Simulation summary

r2SCAN meta-GGA run on CrMoB2 (#119) finished: magnetic moment = 0.00 μB/atom
r2SCAN meta-GGA run on Dy4Ge3Se3S9 (#161) finished: volume = 22.2 Å³/atom
r2SCAN meta-GGA run on titanium niobate (#8) finished: calculated Kane energy of the transition across the least direct gap = 0.11 eV
r2SCAN meta-GGA run on perite (BiPbO2Cl) finished: density = 8.13 g/cm³, energy above competing phases = -65 meV/atom, cohesive energy = 3.85 eV/atom [measured: density = 8.16 g/cm³ (perite)]
r2SCAN+rVV10 run on Zn2Li5Si2 (#164) finished: spin polarisation of the current, negative for the minority spin = 0.0 %, root-mean-square Fermi velocity = 7.91 10⁵ m/s, lowest plasma frequency of any direction = 3.72 eV, resistivity times mean free path = 25.6 10⁻¹⁶ Ω m², resistivity times mean free path, along the best axis = 23.5 10⁻¹⁶ Ω m², resistivity times mean free path, along the worst axis = 31.1 10⁻¹⁶ Ω m²
r2SCAN meta-GGA run on Sn2NaSbS4 (#8) finished: formation energy = -0.61 eV/atom
r2SCAN meta-GGA run on CuRhZr4 (#125) finished: magnetic moment = 0.00 μB/atom
r2SCAN+rVV10 run on NaGaI3Br (P212121) finished: formation energy = -0.95 eV/atom
r2SCAN with independent particles and HSE06's gap run on Ti2RbO2F5 (#25) finished: electronic permittivity by independent particles = 2.78, Abbe number = 34.9, spread of the onset of absorption between polarisations = 0.42 eV, absorption coefficient at 589 nm = 0.00 per μm
full matrix elements in PBEsol, on HSE06's bands run on 4H-PbI2 (P63mc) finished: electron mobility from full matrix elements = 35 cm²/(V s)
r2SCAN meta-GGA run on calcium subnitride (#166) finished: phonon-limited resistivity at 300 K along the best direction = 6.68 μΩ cm
rev-vdW-DF2 run on Bi2YTe (#63) finished: magnetic moment = 0.00 μB/atom
r2SCAN+rVV10 with independent particles and r2SCAN+rVV10's gap, where absorption reaches 1 per μm run on BiSF (#129) finished: photon energy at which absorption reaches 1 per μm = 2.33 eV
HSE06+D3 run on HgI2 (Cmc21) finished: calculated least direct gap = 2.84 eV, density = 6.73 g/cm³, energy above competing phases = 14 meV/atom [measured: density = 6.094 g/cm³ (β (yellow, orthorhombic)); HgI2 (P42/nmc): band gap = 2.13 eV (300 K)]
r2SCAN+U run on CrLi3O3F (#47) finished: volume = 8.0 Å³/atom
r2SCAN meta-GGA run on Rh3Ti4 (#148) finished: volume = 14.8 Å³/atom
r2SCAN meta-GGA run on LaKGeS4 (#4) finished: formation energy = -1.52 eV/atom
r2SCAN+rVV10 run on HgSb2S4 (#12) finished: calculated least direct gap = 1.53 eV
DFT (PBEsol) run on RhRuBaB2 (#119) finished: resistivity at 300 K = 53.2 μΩ cm
r2SCAN meta-GGA run on Al2Cu4Pt (#12) finished: density = 9.34 g/cm³, energy above competing phases = 77 meV/atom, cohesive energy = 4.43 eV/atom, states at Fermi level = 0.29 per eV per atom
r2SCAN meta-GGA run on antiperovskite Mg3SbN finished: electronic permittivity = 10.34
r2SCAN meta-GGA run on B20 RuGe (P213) finished: density = 10.09 g/cm³, energy above competing phases = 7 meV/atom, cohesive energy = 5.35 eV/atom
HSE06 hybrid DFT run on ordered RbIn0.5Al0.5F3 (#225) finished: calculated least direct gap = 5.27 eV
r2SCAN+rVV10 run on Tl4RbTe3 (#123) finished: density = 7.07 g/cm³, cohesive energy = 2.62 eV/atom, states at Fermi level = 0.264 per eV per atom
phonons alone in r2SCAN, at 300 K run on Cu6AlSn (Pmm2) finished: mean free path of electrons at 300 K in r2SCAN = 16.3 nm
r2SCAN+rVV10 run on SrMg2Cl6 (P-31m) finished: density = 2.59 g/cm³, energy above competing phases = 18 meV/atom, cohesive energy = 3.94 eV/atom
rev-vdW-DF2 run on nitrosyl fluoride (#31) finished: magnetic moment = 0.00 μB/atom
r2SCAN meta-GGA run on RhMg2 (#123) finished: magnetic moment = 0.00 μB/atom
r2SCAN+rVV10 run on TaO4Cl (#3) finished: calculated least direct gap = 2.47 eV
r2SCAN, at 0 K, by one route run on Ag2ZnI4 (Pmn21) finished: spontaneous polarisation = 23.1 μC/cm²
r2SCAN+rVV10 run on potassium germanium triiodide (#62) finished: density = 4.46 g/cm³, energy above competing phases = -4 meV/atom, cohesive energy = 2.73 eV/atom
r2SCAN+rVV10 run on Be2AlF7 (R-3) finished: density = 2.43 g/cm³, energy above competing phases = 16 meV/atom, cohesive energy = 5.43 eV/atom